AgBaSeF [P4/nmm] by HSE06 hybrid DFT → theoretical smallest direct gap 2.27 eV
CuK2F5 [P4/mmm], element: F, temperature: 600, vacancies: 2 by PET-OMat, by classical dynamics (remark: an upper limit) → base-10 logarithm of the fluorine tracer diffusivity D* (or its upper bound) at 600 K and 2% vacancies on the F sublattice, by MD using a universal MLIP -7.03 cm²/s, log₁₀ σ_F (ionic, 600 K, 2% of F sites vacant, universal-potential MD, value or upper limit) -2.01 S/cm
CrAl3O6 [R3] by r2SCANh → magnetization M 0.0 μ_B/atom
Ti2VAs2 [I4/mmm] by r2SCAN meta-GGA → magnetization M 0.0 μ_B/atom
FeCl3 [R-3c] by r2SCAN+rVV10 → mass density 3.23 g/cm^3, decomposition energy (negative if stable) 49 meV per atom, atomisation energy per atom 3.32 eV per atom; vs measured: FeCl3 (R-3): density = 2.898 g/cm³ (298 K), cohesive energy = 1180.8 kJ/mol (298.15 K, atomisation enthalpy at 298 K)
In4CoMgSr [P4/mmm] by r2SCAN meta-GGA → highest magnetic moment on any atom 1.53 μ_B, saturation magnetic polarisation J_s 0.00 T, spin polarization ratio at the Fermi energy (absolute value) 0.0 %, magnetic energy difference ΔE = E_other − E_FM (lowest-energy other order) -119.6 meV per magnetic atom
CuMo2Te2I [P-6m2] by r2SCAN meta-GGA → bulk modulus 24 GPa
Be4P2O5F8 [C2] by DFT (PBE) → V/N 21 Å³ per atom
OsTi3Hf2 [P3112] by r2SCAN meta-GGA → formation energy per atom -0.2 eV per atom
KCrCl3 [P2/m] by r2SCAN+rVV10 → formation energy per atom -1.7 eV per atom; vs measured: KCrCl3 (phase not stated): formation enthalpy = -203.7 kcal/mol
cubic elpasolite LuNaRb2F6 by HSE06 hybrid DFT → V/N 17 Å³ per atom
VOF [Pmn21] by HSE06 hybrid DFT → theoretical bandgap 2.2 eV
CuY2LiTe4 [Pmc21] by r2SCAN meta-GGA → formation energy per atom -1.3 eV per atom
AgSmTe2 [P-3m1] by HSEsol (remark: 4f moments left out) → magnetization M 0.0 μ_B/atom
NiMnGe [P4/nmm] by r2SCAN+rVV10 → highest magnetic moment on any atom 3.43 μ_B, saturation magnetic polarisation J_s 0.93 T, spin polarization ratio at the Fermi energy (absolute value) 5 %, magnetic energy difference ΔE = E_other − E_FM (lowest-energy other order) 12 meV per magnetic atom
CrMnLiF6 [P42nm] by r2SCAN+U → decomposition energy (negative if stable) 8 meV per atom